isolated Ru adatom on Cu(100) with 25% Al in the top layer / transition-state theory on PBEsol with r2SCAN+rVV10's prefactor (remark: not checked against measurements; the added element's arrangement is assumed) / Γ_hop per path in the easiest direction at 25 °C: 0.00032 s⁻¹ / Γ_hop per path in the easiest direction at 100 °C: 0.53 s⁻¹ / Γ_hop per path in the easiest direction at 250 °C: 2500 s⁻¹ / Γ_hop per path in the easiest direction at 400 °C: 270000 s⁻¹
Cu/Ru(101̄0) (single adatom) / transition-state theory on PBEsol (remark: the same calculation in r2SCAN+rVV10 missed its lab check on barriers) / Γ_hop per path in the easiest direction at 25 °C: 4.6e+07 s⁻¹ / Γ_hop per path in the easiest direction at 100 °C: 4.8e+08 s⁻¹ / Γ_hop per path in the easiest direction at 250 °C: 6.9e+09 s⁻¹ / Γ_hop per path in the easiest direction at 400 °C: 3e+10 s⁻¹